Simulation summary

Measurements on Ni2O3 (phase not stated) find a density of 4.83 g/cm³. With r²SCAN+U, we obtain for monoclinic nickelic oxide [C2/m] a mass per unit volume of 5.43 g/cm3 and an E<sub>hull</sub> (compound itself excluded from the hull) of 98 meV per atom.
Calculations on Zr4NbN5 [I4/m] with r²SCAN yield a mass per unit volume of 7.43 g/cm3, an E<sub>hull</sub> (compound itself excluded from the hull) of 51 meV per atom, an E<sub>coh</sub> per atom of 7.09 eV/atom and a density of states at the Fermi level of 0.24 per eV per atom.
Calculations on rhombohedral N<sub>2</sub>NaSb [R3m] with rev-vdW-DF2 yield a mass per unit volume of 5.51 g/cm3 and an E<sub>hull</sub> (compound itself excluded from the hull) of 292 meV per atom.
Calculations on Hf4BeB7 [P-6m2] with r²SCAN yield a mass per unit volume of 10.86 g/cm3, an E<sub>hull</sub> (compound itself excluded from the hull) of 3 meV per atom, an E<sub>coh</sub> per atom of 7.03 eV/atom and a density of states at the Fermi level of 0.14 per eV per atom.
Calculations on rhombohedral Be<sub>15</sub>O<sub>16</sub>Zn [R3m] with r²SCAN yield a mass per unit volume of 3.33 g/cm3, an E<sub>hull</sub> (compound itself excluded from the hull) of 46 meV per atom and an E<sub>coh</sub> per atom of 6.10 eV/atom.
With r²SCAN, we obtain for InTbF₄ [Cm, no. 8] a mass per unit volume of 5.57 g/cm3.
Calculations on rhombohedral N<sub>7</sub>TaZr<sub>6</sub> [R-3] with r²SCAN yield a mass per unit volume of 8.30 g/cm3, an E<sub>hull</sub> (compound itself excluded from the hull) of 64 meV per atom, an E<sub>coh</sub> per atom of 7.21 eV/atom and a density of states at the Fermi level of 0.33 per eV per atom.
Calculations on triclinic F<sub>8</sub>InNb<sub>4</sub>O<sub>8</sub>Tl<sub>3</sub> [P1] with r²SCAN+rVV10 yield a mass per unit volume of 6.20 g/cm3, an E<sub>hull</sub> (compound itself excluded from the hull) of 14 meV per atom and an E<sub>coh</sub> per atom of 5.50 eV/atom.